First-principles data

## amorphous silicon-carbon-nitrogen (46 at.% Si, 23 at.% C and 31 at.% N, 2.801 g/cc)
DFT (r2SCAN) results
remark: a learned potential made the glass
zero-frequency dielectric constant: 10.679

## a-Te0.32As0.27Sb0.23Si0.18
DFT (r2SCAN) results
remark: a learned potential made the glass
zero-frequency dielectric constant: 23.880

## a-Si0.59Mg0.33B0.08Ox
DFT (r2SCAN) results
remark: a learned potential made the glass
zero-frequency dielectric constant: 5.746

## amorphous silicon-nitrogen (86 at.% Si and 14 at.% N, 2.393 g/cc)
DFT (r2SCAN) results
remark: a learned potential made the glass
zero-frequency dielectric constant: 16.467